Compound  System  Method  Remark  Result
bare GaAs (110) substrate  N atom (bonded to 2 C and Hf; one of 2 alike) of intact adsorbed HfCp(NMe2)3, coverage 0.74 per nm²  r²SCAN ΔSCF on r²SCAN+rVV10 geometries  not checked against measurements  N 1s core-level shift (CLS) vs. N bonded to 2 C and Hf in gas-phase CpHf(NMe2)3, averaged over 3 such atoms 0.27 eV; N 1s ΔEi, initial-state part, relative to N bonded to 2 C and Hf in gaseous HfCp(NMe2)3, averaged over 3 such atoms 1.44 eV; ΔEFS, final-state part of the N 1s CLS referenced to N bound to 2 C and Hf in gaseous CpHf(NMe2)3, mean of 3 such atoms -1.17 eV
reaction Ni(iPr-dad)2(g) + 1/2 [AlCl3]2(g) + 3/2 H2(g) → NiAl(s) + 2 iPr-dad(g) + 3 HCl(g)  iPr-dad: 1,4-diisopropyl-1,4-diazabutadiene  rev-vdW-DF2  this method missed its lab check, putting depositions too far uphill  ΔE_elec of reaction 3.15 eV; Gibbs reaction energy at 200 °C, all gases at 1 bar each 1.27 eV; Gibbs reaction energy at 300 °C, all gases at 1 bar each 0.90 eV; Gibbs reaction energy at 400 °C, all gases at 1 bar each 0.53 eV
Si(100)-(2×1) with 0.5 ML NH2 and 0.5 ML H (one of each on every dimer, NH2 all on one side of the row)  band of the twist of NH2 bonded to Hf and Si (one mode per cell) at the reacting site after the step N-H* + Hf(NEtMe)4 → N-Hf(NEtMe)3* + HNEtMe, 1.2 nm² cell  r²SCAN+rVV10  the product may have lower forms  band composition (share of the assigned motion) 78 %
a-GaZnO (Ga:Zn = 2:1)  O atom (bonded to 2 Ga and 1 Zn; 2.83 Å from the defect) at interstitial H (charge -1; as H on metal; nearest metals Ga at 1.7 Å, Ga at 1.8 Å, Zn at 2.7 Å, Zn at 3.0 Å and Ga at 3.1 Å)  r²SCAN  not checked against measurements; a learned potential made the glass; usually not the lowest form at this charge; without the cell's charged background, about 0.2 eV higher per unit of positive charge; with the core hole its sign may differ  O 1s XPS binding energy shift (initial-state approximation) referenced to the mean of all O sites in the defect-free film -0.35 eV; initial-state O 1s core-level binding energy shift relative to the same atom in the defect-free structure -0.29 eV
IrCl3(a) → IrCl2(a) + Cl(a) on the Ir(111) surface with a preadsorbed boron density of 21.3 atoms/nm²  1.03 nm² cell  RPBE//rev-vdW-DF2  the barrier may be too high, as the path starts above the reactants' lowest state; the saddle has no imaginary mode on a rigid slab; the surface itself rearranges; the search may have missed a lower arrangement of the layer  TS energy vs. gas-phase reactant -3.52 eV
bare Mo(110) surface  C atom (in C2H6Al; bonded to 3 H and Al) of the adsorbed product of the step AlHMe2 → AlMe2* + H*, coverage 0.89 per nm²  PBEsol ΔSCF on r²SCAN+rVV10 geometries  not checked against measurements; the product may have lower forms  core-level C 1s binding-energy shift (relative to C bonded to 3 H and Al in gaseous AlHMe2, after adding the adsorbate-free surface's work function) -1.61 eV
(0001) face of beta-Si3N4 carrying 6.0 NH2 sites and 6.0 NH sites per nm²  band of the wag of NH2 bonded to Hf and Si (mixed with the twist of NH2 bonded to Hf and Si; the higher in wavenumber of 2 such; one mode per cell) at the reacting site before the step N-HfCl(NH2)2* + NH3 → N-Hf(NH2)3* + HCl (earlier: HfCl4 binds at N-H and loses Cl as HCl, then NH3 replaces the grafted group's Cl with NH2, releasing HCl (twice)), 1.5 nm² cell  r²SCAN+rVV10  such values missed their lab check in r2SCAN+rVV10  harmonic vibrational frequency 975 cm^-1
layered hexagonal (held flat) ZnO with Cd on 8.33% of the cation sites  clamped to the wurtzite phase's (0001) plane at 0% biaxial strain, one quasi-random Zn44Cd4O48 cell  PBEsol  the same calculation in HSE06 missed its lab check  calculated band gap (counting any defect levels) 0.8 eV